Computed values

Crystal & Symmetry & Case & Theory & Remark & Surface energy per unit area [J m-2] \\
\hline
HgRhSiO4(OH) & No. 62 & (100) slab & PBEsol & - & 0.70 \\
Ti2Al3 & No. 12 & (001) slab & PBEsol & - & 1.39 \\
YB2C & No. 55 & (001) slab & r2SCAN & - & 2.21 \\
Al2W3N6 & No. 182 & (0001) slab & r2SCAN & may be polar & 2.43 \\